Simulation summary

Within LDA on r²SCAN+rVV10 geometries, a free-standing (-111) slab of monoclinic (P21/c) ZrO2 with 6 cation layers (2 Zr of the second cation layer replaced by Gd, with 1 O vacancy, per 44 Å² cell, no adsorbates) (remark: not checked against measurements; includes a move of the O vacancy to the surface) is found to have an E_sol vs. Gd2O3 (bixbyite, consumed) and ZrO2 (monoclinic, released) of -0.025 eV per Gd and a change in E_vac(dopant side) − E_vac(far side) due to doping of -0.32 eV.